DFT results

PET-OMat-S (machine-learned potential) run on Ti₂VSn in P4/mmm finished: elastic constant C44 = 63.56 GPa, Hill-averaged Poisson ratio = 0.313, longitudinal acoustic velocity (polycrystalline average) = 5.311 km s⁻¹, transverse acoustic velocity v_T in polycrystalline form = 2.772 km s⁻¹, θ_D from elastic constants = 357.9 K
PET-OMat-S (machine-learned potential) run on Rh₄CoNi₄ in I4/mmm finished: elastic constant C44 = 139.0 GPa, Hill-averaged Poisson ratio = 0.281, longitudinal acoustic velocity (polycrystalline average) = 5.606 km s⁻¹, transverse acoustic velocity v_T in polycrystalline form = 3.092 km s⁻¹, θ_D from elastic constants = 443.7 K
MACE-MPA-0 (machine-learned potential) run on Mg₄Pt₅Cu in P4/mmm finished: elastic constant C44 = 83.78 GPa, Hill-averaged Poisson ratio = 0.318, longitudinal acoustic velocity (polycrystalline average) = 4.032 km s⁻¹, transverse acoustic velocity v_T in polycrystalline form = 2.081 km s⁻¹, θ_D from elastic constants = 278.9 K
PET-OMat-S+D3(BJ) (machine-learned potential) run on Hf₂Pt₂InSb in I4̄2d finished: elastic constant C44 = 75.16 GPa, Hill-averaged Poisson ratio = 0.302, longitudinal acoustic velocity (polycrystalline average) = 4.292 km s⁻¹, transverse acoustic velocity v_T in polycrystalline form = 2.288 km s⁻¹, θ_D from elastic constants = 275.9 K
SevenNet-l3i5+D3(BJ) (machine-learned potential) run on ordered Rb₀.₈K₀.₂F in I4/mmm finished: elastic constant C44 = 10.50 GPa, Hill-averaged Poisson ratio = 0.268, longitudinal acoustic velocity (polycrystalline average) = 3.595 km s⁻¹, transverse acoustic velocity v_T in polycrystalline form = 2.025 km s⁻¹, θ_D from elastic constants = 239.2 K
MACE-MPA-0 (machine-learned potential) run on LaIn6 in P4/nbm finished: elastic constant C44 = 10.92 GPa, Hill-averaged Poisson ratio = 0.379, longitudinal acoustic velocity (polycrystalline average) = 2.983 km s⁻¹, transverse acoustic velocity v_T in polycrystalline form = 1.318 km s⁻¹, θ_D from elastic constants = 146.0 K
PET-OMat-S (machine-learned potential) run on ordered Ta₀.₂Nb₀.₈Mn in P4/mmm finished: elastic constant C44 = 69.46 GPa, Hill-averaged Poisson ratio = 0.311, longitudinal acoustic velocity (polycrystalline average) = 5.932 km s⁻¹, transverse acoustic velocity v_T in polycrystalline form = 3.105 km s⁻¹, θ_D from elastic constants = 424.5 K
MACE-MPA-0 (machine-learned potential) run on ScZrTi2P2 in I4mm finished: elastic constant C44 = 82.13 GPa, Hill-averaged Poisson ratio = 0.263, longitudinal acoustic velocity (polycrystalline average) = 7.086 km s⁻¹, transverse acoustic velocity v_T in polycrystalline form = 4.018 km s⁻¹, θ_D from elastic constants = 522.7 K
DFT (PBEsol) run on V₂WFe in Fm3̄m finished: elastic constant C44 = 98.61 GPa, Hill-averaged Poisson ratio = 0.297, longitudinal acoustic velocity (polycrystalline average) = 6.124 km s⁻¹, transverse acoustic velocity v_T in polycrystalline form = 3.289 km s⁻¹, θ_D from elastic constants = 467.7 K
MACE-MPA-0 (machine-learned potential) run on TiPd₈ in I4/mmm finished: elastic constant C44 = 87.62 GPa, Hill-averaged Poisson ratio = 0.341, longitudinal acoustic velocity (polycrystalline average) = 4.716 km s⁻¹, transverse acoustic velocity v_T in polycrystalline form = 2.316 km s⁻¹, θ_D from elastic constants = 311.7 K
MACE-MPA-0 (machine-learned potential) run on Co3Pt5 in P4/mmm finished: elastic constant C44 = 118.4 GPa, Hill-averaged Poisson ratio = 0.320, longitudinal acoustic velocity (polycrystalline average) = 4.754 km s⁻¹, transverse acoustic velocity v_T in polycrystalline form = 2.448 km s⁻¹, θ_D from elastic constants = 337.8 K
MACE-MPA-0 (machine-learned potential) run on Y₄BiTe₃ in I4/mmm finished: elastic constant C44 = 11.04 GPa, Hill-averaged Poisson ratio = 0.314, longitudinal acoustic velocity (polycrystalline average) = 3.661 km s⁻¹, transverse acoustic velocity v_T in polycrystalline form = 1.906 km s⁻¹, θ_D from elastic constants = 204.2 K
PET-OMat-S (machine-learned potential) run on ordered CuIn₀.₅Ga₀.₅S₂ in I4̄2m finished: elastic constant C44 = 41.29 GPa, Hill-averaged Poisson ratio = 0.314
PET-MAD-S 1.6 (machine-learned potential) run on ordered CdS₀.₂Se₀.₈ in I4̄m2 finished: elastic constant C44 = 22.27 GPa, Hill-averaged Poisson ratio = 0.362, longitudinal acoustic velocity (polycrystalline average) = 3.630 km s⁻¹, transverse acoustic velocity v_T in polycrystalline form = 1.689 km s⁻¹, θ_D from elastic constants = 186.3 K
MACE-MPA-0 (machine-learned potential) run on BaVNiAs2 in I-4m2 finished: elastic constant C44 = 34.12 GPa, Hill-averaged Poisson ratio = 0.290, longitudinal acoustic velocity (polycrystalline average) = 4.330 km s⁻¹, transverse acoustic velocity v_T in polycrystalline form = 2.353 km s⁻¹, θ_D from elastic constants = 282.2 K
PET-MAD-S 1.6 (machine-learned potential) run on Ti2NbRu6Al3 in P-3m1 finished: elastic constant C44 = 117.0 GPa, Hill-averaged Poisson ratio = 0.271, longitudinal acoustic velocity (polycrystalline average) = 6.345 km s⁻¹, transverse acoustic velocity v_T in polycrystalline form = 3.557 km s⁻¹, θ_D from elastic constants = 487.8 K
PET-OMAD-S (machine-learned potential) run on ordered K₀.₅Na₀.₅Sr₀.₅Ca₀.₅Br₃ in R3 finished: elastic constant C44 = 8.99 GPa, highest zone-center phonon frequency of the computed cell = 186.6 cm⁻¹, E_mix (ref. KNaSr₂Br₆ and KNaCa₂Br₆, both R3) = 2.453 meV/atom, Hill-averaged Poisson ratio = 0.351, longitudinal acoustic velocity (polycrystalline average) = 2.972 km s⁻¹, transverse acoustic velocity v_T in polycrystalline form = 1.425 km s⁻¹
PET-MAD-S 1.6 (machine-learned potential) run on NbVRu₂ in P4/mmm finished: elastic constant C44 = 37.16 GPa, Hill-averaged Poisson ratio = 0.374, longitudinal acoustic velocity (polycrystalline average) = 5.175 km s⁻¹, transverse acoustic velocity v_T in polycrystalline form = 2.323 km s⁻¹, θ_D from elastic constants = 318.3 K
DFT (PBEsol) run on ordered Hf₀.₂₅Zr₀.₇₅SeH₂ in R3m finished: elastic constant C44 = 51.80 GPa, highest zone-center phonon frequency of the computed cell = 1396 cm⁻¹, E_mix (ref. HfSeH₂ and ZrSeH₂, both R3m) = -0.528 meV/atom, Hill-averaged Poisson ratio = 0.232, longitudinal acoustic velocity (polycrystalline average) = 5.524 km s⁻¹, transverse acoustic velocity v_T in polycrystalline form = 3.264 km s⁻¹
MACE-MPA-0 (machine-learned potential) run on HfCo₂Ga in P6₃/mmc finished: elastic constant C44 = 65.53 GPa, Hill-averaged Poisson ratio = 0.337
MACE-MPA-0 (machine-learned potential) run on BaLaAu4 in P6/mmm finished: elastic constant C44 = 15.40 GPa, Hill-averaged Poisson ratio = 0.380, longitudinal acoustic velocity (polycrystalline average) = 2.483 km s⁻¹, transverse acoustic velocity v_T in polycrystalline form = 1.092 km s⁻¹, θ_D from elastic constants = 121.9 K
MACE-MPA-0+D3(BJ) (machine-learned potential) run on SiBiTe₃ in P3̄1m finished: elastic constant C44 = 16.27 GPa, Hill-averaged Poisson ratio = 0.276
PET-OMat-S (machine-learned potential) run on CsRb2Au3Sb2 in R-3m finished: elastic constant C44 = 7.38 GPa, highest zone-center phonon frequency of the computed cell = 179.2 cm⁻¹, Hill-averaged Poisson ratio = 0.330, longitudinal acoustic velocity (polycrystalline average) = 1.865 km s⁻¹, transverse acoustic velocity v_T in polycrystalline form = 0.940 km s⁻¹, θ_D from elastic constants = 94.56 K
PET-MAD-S 1.6 (machine-learned potential) run on Pt₂AuCu in P6₃/mmc finished: elastic constant C44 = 40.91 GPa, Hill-averaged Poisson ratio = 0.359, longitudinal acoustic velocity (polycrystalline average) = 3.932 km s⁻¹, transverse acoustic velocity v_T in polycrystalline form = 1.844 km s⁻¹, θ_D from elastic constants = 250.4 K
PET-OMat-S (machine-learned potential) run on Ga₂Al₂B₃As₇ in I4̄m2 finished: elastic constant C44 = 63.46 GPa, Hill-averaged Poisson ratio = 0.242, Vickers hardness (empirical model) = 7.915 GPa
MACE-MPA-0 (machine-learned potential) run on BaCaPt in P4/nmm finished: elastic constant C44 = 15.24 GPa, Hill-averaged Poisson ratio = 0.352, longitudinal acoustic velocity (polycrystalline average) = 2.744 km s⁻¹, transverse acoustic velocity v_T in polycrystalline form = 1.312 km s⁻¹, θ_D from elastic constants = 138.3 K
PET-OMat-S (machine-learned potential) run on V₄Co₅ in I4/mmm finished: elastic constant C44 = 138.0 GPa, Hill-averaged Poisson ratio = 0.328, longitudinal acoustic velocity (polycrystalline average) = 6.405 km s⁻¹, transverse acoustic velocity v_T in polycrystalline form = 3.240 km s⁻¹, θ_D from elastic constants = 478.5 K
hybrid DFT (HSE06) run on ordered Sr₀.₅Ca₀.₅F in R3̄m finished: elastic constant C44 = 23.70 GPa, Hill-averaged Poisson ratio = 0.288
PET-MAD-S 1.6 (machine-learned potential) run on HfTa₄Sb₄ in I4/m finished: elastic constant C44 = 71.31 GPa, highest zone-center phonon frequency of the computed cell = 209.2 cm⁻¹, E_mix (ref. Hf₅Sb₄ and Ta₅Sb₄, both I4/m) = 45.08 meV/atom, Hill-averaged Poisson ratio = 0.282, longitudinal acoustic velocity (polycrystalline average) = 4.071 km s⁻¹, transverse acoustic velocity v_T in polycrystalline form = 2.243 km s⁻¹
EAM (force field) run on TiTa4Mo5 in P4/mmm finished: elastic constant C44 = 99.30 GPa, Hill-averaged Poisson ratio = 0.319, longitudinal acoustic velocity (polycrystalline average) = 5.100 km s⁻¹, transverse acoustic velocity v_T in polycrystalline form = 2.630 km s⁻¹, θ_D from elastic constants = 343.4 K
PET-OMat-S (machine-learned potential) run on Sc₆AlN₇ in R3̄m finished: elastic constant C44 = 134.8 GPa, Hill-averaged Poisson ratio = 0.211
PET-OMat-S (machine-learned potential) run on CaMg2Au3 in P4/mmm finished: elastic constant C44 = 32.95 GPa, Hill-averaged Poisson ratio = 0.332, longitudinal acoustic velocity (polycrystalline average) = 3.223 km s⁻¹, transverse acoustic velocity v_T in polycrystalline form = 1.617 km s⁻¹, θ_D from elastic constants = 199.1 K